Computed values

Q: What does DFT (PBEsol) give for Au2CuSn (Pm)?
A: The lowest optical phonon at the zone centre (negative if imaginary) is 36.16 cm⁻¹.

Task: estimate the PET-OMat-S (machine-learned potential) result for Fe5Ga (C2/m) (ε_[010] = +2.4%, uniaxial).
Answer: lowest optical phonon at the zone centre (negative if imaginary) 118.0 cm⁻¹

Task: estimate the DFT (PBEsol) result for CuCoZnGa (F-43m).
Answer: lowest optical phonon at the zone centre (negative if imaginary) 158.4 cm⁻¹

Task: estimate the WC result for Au2LaP2Sr (P-3m1).
Answer: lowest optical phonon at the zone centre (negative if imaginary) 71.51 cm⁻¹

Task: estimate the r2SCAN meta-GGA result for Hg3Se2Te2Zn (R3m).
Answer: lowest optical phonon at the zone centre (negative if imaginary) 18.51 cm⁻¹

Q: What does DFT (PBEsol) give for Ba6ZrTe3Se5 (Fmm2)?
A: The lowest optical phonon at the zone centre (negative if imaginary) is 37.24 cm⁻¹, the mean electronic relative permittivity is 6.070 and the long-wavelength refractive index (mean over directions) is 2.464.

Q: What does DFT (PBEsol) give for InPd3Sr2 (R-3m) (fixed Ca2Pd3In cell)?
A: The lowest optical phonon at the zone centre (negative if imaginary) is 80.23 cm⁻¹.

Q: What does DFT (PBEsol) give for CsK2O8P2Sc (P-3m1) (ε_[11-20] = -1.2%, uniaxial)?
A: The lowest optical phonon at the zone centre (negative if imaginary) is 45.60 cm⁻¹, the mean electronic relative permittivity is 3.064 and the long-wavelength refractive index (mean over directions) is 1.750.

Task: estimate the BEEF-vdW result for NbPt3 (Pm-3m).
Answer: lowest optical phonon at the zone centre (negative if imaginary) 98.29 cm⁻¹

Q: What does SevenNet-l3i5 (machine-learned potential) give for FeMgPt2 (P4/mmm) (+0.5% (001) biaxial strain) (remark: doubtful: it relaxed to a cell whose proportions differ from the given one's by over 8%)?
A: The lowest optical phonon at the zone centre (negative if imaginary) is 68.03 cm⁻¹.

Task: estimate the DFT (PBEsol) result for BaNb2O6Pb (Fm-3m) (7.5 GPa).
Answer: lowest optical phonon at the zone centre (negative if imaginary) 47.66 cm⁻¹

Q: What does SevenNet-0 (machine-learned potential) give for CrMo3 (Immm) (+2% (001) biaxial strain) (remark: doubtful: it relaxed to a cell whose proportions differ from the given one's by over 8%)?
A: The lowest optical phonon at the zone centre (negative if imaginary) is 114.9 cm⁻¹.

Q: What does DFT (PBEsol) give for ScRh2CuB (P4/mmm)?
A: The lowest optical phonon at the zone centre (negative if imaginary) is 55.41 cm⁻¹.

Task: estimate the r2SCAN+D4 result for AlBGa4N6 (R3).
Answer: lowest optical phonon at the zone centre (negative if imaginary) 166.2 cm⁻¹, mean electronic relative permittivity 5.137, long-wavelength refractive index (mean over directions) 2.266 and birefringence (extraordinary less ordinary index) 0.059

Task: estimate the PET-OMat-S (machine-learned potential) result for CdIn2N4Sn (I-42m) (fixed CdIn2GeN4 cell).
Answer: lowest optical phonon at the zone centre (negative if imaginary) 102.5 cm⁻¹

Q: What does CHGNet 0.3.0 (machine-learned potential) give for Fe2Na2OS2 (I4/mmm)?
A: The lowest optical phonon at the zone centre (negative if imaginary) is -78.03 cm⁻¹.

Q: What does r2SCAN meta-GGA give for Al2As3Ga3N2 (R3m) (fixed Ga3Al2N2P3 cell)?
A: The lowest optical phonon at the zone centre (negative if imaginary) is 43.00 cm⁻¹.

Task: estimate the MACE-MPA-0 (machine-learned potential) result for Au2Nb3 (I4/mmm).
Answer: lowest optical phonon at the zone centre (negative if imaginary) 90.38 cm⁻¹

Q: What does SevenNet-0 (machine-learned potential) give for Sr2ZnCdO2S2 (Cm)?
A: The lowest optical phonon at the zone centre (negative if imaginary) is 57.74 cm⁻¹.

Task: estimate the r2SCAN meta-GGA result for KNbO3 (P4mm) (+2% uniaxial strain along [001]).
Answer: lowest optical phonon at the zone centre (negative if imaginary) -67.40 cm⁻¹, mean electronic relative permittivity 4.898, long-wavelength refractive index (mean over directions) 2.213 and birefringence (extraordinary less ordinary index) -0.257
As measured, unstrained KNbO3 (Amm2) has an electronic permittivity of 4.69, a refractive index of 2.3 and a size of the birefringence of 0.1478 (single crystal).

Task: estimate the HSE06 hybrid DFT result for BeCd2O3 (Imm2) (-1.6% biaxial strain in the (001) plane).
Answer: lowest optical phonon at the zone centre (negative if imaginary) 66.67 cm⁻¹

Task: estimate the DFT (PBEsol) result for Hg3SSe2 (P3m1) (2 GPa).
Answer: lowest optical phonon at the zone centre (negative if imaginary) 14.71 cm⁻¹

Q: What does EAM (force field) give for CoMo2NiTi8 (I4/mmm)?
A: The lowest optical phonon at the zone centre (negative if imaginary) is 78.00 cm⁻¹.

Q: What does MACE-MPA-0 (machine-learned potential) give for Co4Cu3Ge2 (P-3m1)?
A: The lowest optical phonon at the zone centre (negative if imaginary) is 86.73 cm⁻¹.